Formula	Symmetry	System	Functional	Remark	Result
CaBiCuSe<sub>3</sub>(10-1)	P2<sub>1</sub>/m	Ca termination above Se, from the bulk band edges	r2SCAN+rVV10	-	CBM depth below vacuum 2.4 eV
K<sub>2</sub>Ge(IO<sub>3</sub>)<sub>6</sub>	R-3	O-site vacancy (VO), 18f site at (0.06, 0.54, 0.12), in equilibrium with the host's decomposition products	r2SCAN with HSE06 band edges	further charges may be stable	formation energy E<sub>f</sub> of the defect with charge +2 for a Fermi level at the top of the valence band -2.17 eV; formation energy E<sub>f</sub> of the defect with charge +1 for a Fermi level at the top of the valence band -0.28 eV; formation energy E<sub>f</sub> of the defect with charge 0 for a Fermi level at the top of the valence band 1.33 eV
SmPtSn(101)	Pnma	Sm<sub>2</sub>Pt termination above Sn	r²SCAN	-	surface energy per unit area 1.1 J/m²
Ca<sub>2</sub>Au<sub>3</sub>GaAl<sub>4</sub>(001)	P-4m2	Au termination above 2 Al	r²SCAN	-	vacuum work function 4.6 eV